DFT results

Cu2NiTi in F-43m, no. 216
functional: DFT-r2SCAN
Re(ε) at 633 nm: -2.0
imaginary part of the dielectric constant at a wavelength of 633 nm: 29